Simulation summary

1. B1 lithium chloride(001), film thickness 7.7 Å: PW91 theoretical smallest direct gap 5.887 eV; vs experiment: bulk LiCl (Fm-3m): band gap 9.33 eV
2. NaGa4(100) [I4/mmm, #139], film thickness 6.3 Å: r2SCAN (remark: doubtful) density of states within about 0.2 eV of the Fermi level 0.469 states/eV per atom
3. SiS2O6 [P2_1/c, #14]: PBE volume 12.7 Å³/atom
4. YAlTaNbO8 [P2, #3]: PBEsol theoretical band gap 3.39 eV
5. PtCu [P-6m2], (11-20) surface, 4.1 Å film: PW91 density of states within about 0.2 eV of the Fermi level 1.160 states/eV per atom
6. strontium disulfide (SrS2) [I4/mcm, #140], Br at the S position (BrS), 1 of 16 replaced: LDA (remark: doubtful) net spin moment of the cell 0.264 μB, largest spin moment on one atom 0.162 μB
7. β-silicon carbide(110), 15.5 Å slab, dangling bonds saturated with H: PBE+D3 (remark: doubtful: it includes the strain energy of another functional's geometry) surface energy relative to the bulk and H2 molecules 0.074 J/m²
8. TaWS3Se [P3m1, #156], Sb at the Se position (SbSe), 1 of 4 replaced: PBE+D3(BJ) (remark: doubtful) density of states within about 0.4 eV of the Fermi level 0.497 states/eV per atom
9. Fe3Co2(0001) [R-3m, #166], film thickness 8.2 Å: LDA work function 4.22 eV
10. Sn4Ge3 [C2/m], (001) surface, 6.2 Å film: PBE mean distance to the nearest neighbour 2.853 Å, distance between the film's outermost nuclei 3.785 Å, shortest distance between two atoms 2.817 Å
11. Al2O3, (100) film, about 12 Å thick, with In for the outermost Al: HSE06@PBE electron affinity 2.95 eV
12. CoCuSn2 [P-3m1, #164]: MACE-MPA-0 (machine-learned potential) bulk modulus 95 GPa
13. MnP-type palladium monogermanide: r2SCAN density of states within about 0.4 eV of the Fermi level 0.259 states/eV per atom
14. TaWMoP3 [P3m1, #156]: PET-OMat-S (machine-learned potential) volume 15.0 Å³/atom
15. MgAg2Cd(110) [Fm-3m, #225], film thickness 7.0 Å: PBEsol mean distance to the nearest neighbour 2.834 Å, distance between the film's outermost nuclei 4.886 Å, shortest distance between two atoms 2.812 Å
16. TiWN(11-20) [P3m1, #156], film thickness 7.5 Å: revPBE theoretical band gap 0.00 eV